## diamond cubic Si [Fd-3m], Bi on Si's site, in its lowest form at each charge
r²SCAN results
elastic dipole P at charge +1, Fermi level at the valence band maximum, with P$_{ij}$ = P δ$_{ij}$ (positive for expansion of the host): 9.6 eV